DFT results

[r2SCAN+U] BiMnO3 (Pnma): total spin mag. moment incl. SO coupling = 3.99 μB per formula unit
[r²SCAN] orthorhombic Fe3 Ir1 (Immm, no. 71): principal EFG component Vzz at the Ir site = 3.11 ×10²¹ V/m², asymmetry parameter η of the Ir EFG tensor = 0.31, magnitude of e²qQ/h at the Ir site = 61.4 MHz, highest nuclear quadrupole resonance frequency of iridium = 31.2 MHz